Calculated properties

## HgInPSe [R3m]
r2SCAN with spin-orbit coupling results
band gap calculated with r2SCAN including spin-orbit coupling: 0.18 eV